SevenNet-l3i5 (machine-learned potential) run on CoFe6Pt (P4/mmm, No. 123) finished: C44 = 96.25 GPa
PET-OMat-S (machine-learned potential) run on InFe3O6 (R3) finished: C44 = 65.71 GPa, ν_VRH = 0.321, polycrystalline longitudinal sound velocity = 6.884 km/s, polycrystalline transverse sound velocity = 3.533 km/s, Debye temperature from elastic wave velocities = 526.4 K